Computed values

## cubic In4CdHgSe8 (F-43m)
r2SCAN meta-GGA results
net magnetic moment: 0.00 μB per atom

## CdI2-type silicon disulfide (P-3m1)
r2SCAN+D4 results
net magnetic moment: 0.00 μB per atom

## Ge3Te5 (R-3m)
r2SCAN+rVV10 results
net magnetic moment: 0.00 μB per atom

## trigonal Hf6Sr2BaN9 (P-31m)
r2SCAN meta-GGA results
net magnetic moment: 0.00 μB per atom

## hexagonal Mo3LiN4 (P63/mmc)
r2SCAN meta-GGA results
net magnetic moment: 0.00 μB per atom

## rhombohedral Pd6PmH (R-3)
r2SCAN meta-GGA results
remark: 4f moments left out
net magnetic moment: 0.00 μB per atom

## Pb2HfSe4 (Pbam)
r2SCAN+rVV10 results
net magnetic moment: 0.00 μB per atom

## monoclinic Tl2GaTiAs3O12 (Cc)
r2SCAN meta-GGA results
net magnetic moment: 0.00 μB per atom

## orthorhombic K2GeTe4 (Pnma)
r2SCAN meta-GGA results
net magnetic moment: 0.00 μB per atom

## triclinic BiAl3Ga2Sb3As (P1)
r2SCAN meta-GGA results
net magnetic moment: 0.00 μB per atom

## tetragonal Hg2Sr3H4 (I4/mmm)
r2SCAN meta-GGA results
net magnetic moment: 0.00 μB per atom

## rhombohedral BaSrTi2O6 (BST50) (R3m)
r2SCAN+rVV10 results
net magnetic moment: 0.00 μB per atom

## trigonal CaNb2O6 (calcium metaniobate) (P-3)
PBE0 results
net magnetic moment: 0.00 μB per atom

## rhombohedral SnTiHfPbO6 (R3m)
r2SCAN meta-GGA results
net magnetic moment: 0.00 μB per atom

## monoclinic AlCo4Fe (C2/m)
r2SCAN meta-GGA results
net magnetic moment: 1.61 μB per atom

## tetragonal Os4SmB4 (P42/n)
r2SCAN meta-GGA results
remark: 4f moments left out
net magnetic moment: 0.00 μB per atom

## MgP8N14 (Cmcm)
HSE06 hybrid DFT results
net magnetic moment: 0.00 μB per atom

## SrIrO3 (Cmcm)
r2SCAN meta-GGA results
net magnetic moment: 0.00 μB per atom

## ErZr3Ru4 (Im-3m)
r2SCAN+U results
remark: 4f moments left out
net magnetic moment: 0.00 μB per atom

## Bi7TaO16 (P-1)
r2SCAN meta-GGA results
net magnetic moment: 0.00 μB per atom

## corundum-type Nb2Mg4O9
HSE06 hybrid DFT results
net magnetic moment: 0.00 μB per atom

## orthorhombic GaMgSiAs3 (C2221)
r2SCAN+rVV10 results
net magnetic moment: 0.00 μB per atom

## monoclinic ordered CdSe1.5S0.5 (Cm)
r2SCAN+rVV10 results
net magnetic moment: 0.00 μB per atom

## monoclinic Hf4Cr3K2Si3O24 (C2)
r2SCAN meta-GGA results
net magnetic moment: 0.00 μB per atom

## orthorhombic IrSi3As3 (Cmc21)
r2SCAN meta-GGA results
net magnetic moment: 0.00 μB per atom

## CuRhTe (Pnma)
r2SCAN+rVV10 results
net magnetic moment: 0.00 μB per atom

## ferroelectric LiNbO3 (R3c)
HSE06 hybrid DFT results
net magnetic moment: 0.00 μB per atom

## tetragonal Zn3Li2GeP4 (I-42m)
r2SCAN meta-GGA results
net magnetic moment: 0.00 μB per atom

## rhombohedral Rh3GaO6 (R-3)
r2SCAN meta-GGA results
net magnetic moment: 0.00 μB per atom

## triclinic WThO5 (P-1)
r2SCANh results
net magnetic moment: 0.00 μB per atom

## tetragonal TaSi2 (tantalum disilicide) (I4/mmm)
r2SCAN meta-GGA results
net magnetic moment: 0.00 μB per atom

## K5Ba2Te3 (R3m)
r2SCAN+rVV10 results
net magnetic moment: 0.00 μB per atom